Task: estimate the DFT-r2SCAN result for ScZr5Al3 in P63/mcm.
Answer: site-resolved magnetic moment (Sc) 0.50 Bohr magnetons